DFT results

Crystal	Symmetry	Functional	Remark	Mixing enthalpy with respect to Cmcm BaSn2O3 and Cmcm SrSn2O3 [meV/atom]
BaSrSn4O6	Amm2	HSEsol	doubtful: it includes the strain energy of another functional's geometry	-2.830